Simulation summary

| formula | space group | theory | E_f [eV per atom] |
|---|---|---|---|
| CaAl₂Sn₂ | #164 | r²SCAN | -0.3 |
| LaScTe₂ | #160 | r²SCAN+rVV10 | -1.6 |
| K2PtU3O12 | R-3m | r²SCAN | -2.6 |
| Ti6CuTe2 | P-62m | r²SCAN | -0.4 |
| C₇H₈O₂S | #2 | r²SCAN+rVV10 | -0.2 |
| LaRh₂SbAs | #129 | r²SCAN | -1.0 |
| Y2MgPd | P4/mmm | r²SCAN | -0.5 |
| Zn₃MnCr₈Se₁₆ | #160 | r²SCAN | -0.9 |
| K4BiSc3O8 | R-3m | r²SCAN | -2.6 |
| Ca₂Rh₃IrSi₄ | #115 | r²SCAN | -1.0 |
| RbBa₄Sb₃O | #140 | r²SCAN+rVV10 | -1.6 |
| BaMn₂O₄ | #11 | r²SCAN+U | -2.4 |
| V₃Mn₂Fe | #123 | r²SCAN | -0.2 |
| Y₃CoSn₃ | #12 | r²SCAN | -0.7 |
| Ba₃Si₂₃ | #223 | r²SCAN | -0.1 |
| Pt₃TeO₈ | #186 | r²SCAN | -0.6 |
| Hf9Ni11 | I4/m | r²SCAN | -0.4 |
| godlevskite (Ni₉S₈) | - | r²SCAN | -0.5 |
| Na2HgNiF7 | Imma | r²SCAN+U | -2.3 |
| Zr₄C₂SbAs | #187 | r²SCAN | -1.0 |
| Ba₃NpF₁₀ | #63 | r²SCAN+U | -4.2 |
| CdSbCl | #46 | r²SCAN+rVV10 | -0.7 |
| Cs₆AgAu₂I₃ | #12 | r²SCAN+rVV10 | -0.9 |
| CaFe4Al8 | I4/mmm | r²SCAN | -0.3 |